DFT results

the gas-phase dissociative electron attachment e⁻ + SbH2(SMe) → SbH(SMe) + H⁻ by r2SCAN-D4//ωB97X-D3(BJ) (remark: not checked against measurements) → reaction threshold energy from thermochemistry at 0 K 1.88 eV
the gas-phase dissociative ionization e⁻ + In(O2CH) → In⁺ + O2CH + 2 e⁻ by B2GP-PLYP-D3(BJ)//ωB97X-D3(BJ) (remark: not checked against measurements) → reaction threshold energy from thermochemistry at 0 K 10.39 eV
gas-phase ion-pair formation e⁻ + Ta(NMe2)3 → Ta(NMe2)2⁺ + NMe2⁻ + e⁻ by PBE0-D3(BJ)//ωB97X-D3(BJ) (remark: not checked against measurements; a ground state's spin is unsure) → reaction threshold energy from thermochemistry at 0 K 8.84 eV
the gas-phase dissociative ionization e⁻ + AlMe(NEtMe) → AlMe + NEtMe⁺ (rearranged) + 2 e⁻ by B2GP-PLYP-D3(BJ)//ωB97X-D3(BJ) (remark: not checked against measurements) → reaction threshold energy from thermochemistry at 0 K 7.58 eV
the gas-phase dissociative ionization e⁻ + SiMe3(CF3) → SiMe2(CF3) + CH3⁺ + 2 e⁻ by ωB97M-V//ωB97X-D3(BJ) (remark: not checked against measurements) → reaction threshold energy from thermochemistry at 0 K 13.83 eV
reaction SiHFI2(g) + e⁻ → SiHI2⁻(g) + F(g) by CCSD(T)//ωB97X-D3(BJ) (remark: not checked against measurements) → reaction threshold energy from thermochemistry at 0 K 3.53 eV
the gas-phase dissociative ionization e⁻ + CH2Cl → CH2 + Cl⁺ + 2 e⁻ by r2SCAN-D4//ωB97X-D3(BJ) (remark: not checked against measurements) → reaction threshold energy from thermochemistry at 0 K 17.07 eV
the gas-phase dissociative ionization e⁻ + Ga(acac)2 → Ga(acac) + acac⁺ (rearranged) + 2 e⁻, acac: acetylacetonato by r2SCAN-D4//ωB97X-D3(BJ) (remark: not checked against measurements) → reaction threshold energy from thermochemistry at 0 K 10.62 eV
gas-phase dissociative electron attachment e⁻ + EtCOOH → CH3CH2CO2 + H⁻, parent molecule: propionic acid by ωB97M-V//ωB97X-D3(BJ) (remark: not checked against measurements) → reaction threshold energy from thermochemistry at 0 K 3.93 eV
the gas-phase dissociative ionization e⁻ + ZnMe(NHtBu) → Zn(NHtBu) + CH3⁺ + 2 e⁻ by PBE0-D3(BJ)//ωB97X-D3(BJ) (remark: not checked against measurements) → reaction threshold energy from thermochemistry at 0 K 13.14 eV
gas-phase dissociative ionization e⁻ + SiMe2(nPr) → SiMe2 + nPr⁺ (rearranged) + 2 e⁻ by PBE0-D3(BJ)//ωB97X-D3(BJ) (remark: not checked against measurements) → reaction threshold energy from thermochemistry at 0 K 9.84 eV
gas-phase Y(SH)2⁺ production via e⁻ + Y(SH)3 → Y(SH)2⁺ + SH + 2e⁻ by ωB97M-V//ωB97X-D3(BJ) (remark: not checked against measurements) → reaction threshold energy from thermochemistry at 0 K 10.32 eV
gas-phase ion-pair formation e⁻ + P(NMe2)3 → P(NMe2)2⁺ + NMe2⁻ + e⁻ by PBE0-D3(BJ)//ωB97X-D3(BJ) (remark: not checked against measurements) → reaction threshold energy from thermochemistry at 0 K 7.93 eV
the gas-phase dissociative electron attachment e⁻ + Si3Cl8 → SiCl3SiCl2SiCl2 + Cl⁻, parent molecule: octachlorotrisilane by r2SCAN-D4//ωB97X-D3(BJ) (remark: not checked against measurements) → reaction threshold energy from thermochemistry at 0 K 0.87 eV
electron-impact ion-pair formation from gas-phase CF3NF2 yielding CF3⁺ and NF2⁻, parent molecule: pentafluoromethylamine by B2GP-PLYP-D3(BJ)//ωB97X-D3(BJ) (remark: not checked against measurements) → reaction threshold energy from thermochemistry at 0 K 10.57 eV
gas-phase dissociative ionization e⁻ + Ga(SiMe3)Cl2 → Ga(SiMe3)Cl⁺ (rearranged) + Cl + 2 e⁻ by B2GP-PLYP-D3(BJ)//ωB97X-D3(BJ) (remark: not checked against measurements) → reaction threshold energy from thermochemistry at 0 K 9.69 eV